DFT results

crystal, space group, case, theory, remark, result, measured
strontium indate (SrIn₂O₄), "P2₁/c, #14", -, Boltzmann equation in r2SCAN, -, "off-diagonal fraction κOD/κL at 300 K (BTE, r2SCAN) 58.00 %; average phonon linewidth-to-frequency ratio at 300 K from the Boltzmann transport equation with r2SCAN 5.95 %", -
TiNb₄C₄, "C2/m, #12", -, DFT-r2SCAN, -, mean atomic volume 12 A^3/atom, -
K₃EuV₂O₈, "P2₁/m, #11", -, DFT-r2SCAN, the magnetic order is undecided, net magnetic moment μ 0.4 μB/atom, -
B1 calcium polonide, -, -, DFT-HSE06, -, computed lowest direct bandgap 2.41 eV; ρ 5.92 g/cc; formation energy ΔEcp relative to the most competing phases -453 meV atom⁻¹, density = 6.04 g/cm³ (halite type)
PbTi2O6, C2/m, -, DFT-HSE06, -, phonon thermal conductivity in the direction of highest conductivity at 300 K from HSE06 Boltzmann transport calculations 6.79 W/m·K, -
MgNiIn₄, "I4/mcm, #140", "(114) surface, spin polarisation off", r2SCAN+rVV10, -, E_surf 0.8 J/m², -
Heusler-type trimanganese silicide, -, -, DFT-r2SCAN, -, modulus of rigidity (G) 81 GPa; modulus of elasticity 213 GPa, -
TiICl₂, "P1̄, #2", -, Boltzmann equation in r2SCAN+U+rVV10, without scattering by spins, smallest principal value of the lattice thermal conductivity tensor at 300 K from the Boltzmann transport equation with r²SCAN+U 0.58 W/m·K; κ_lat anisotropy ratio (max/min) at 300 K from BTE calculations using r2SCAN with a Hubbard U correction 5.30; directionally averaged lattice thermal conductivity κ_lat at 300 K from r2SCAN+U with van der Waals corrections 2.01 W/m·K, -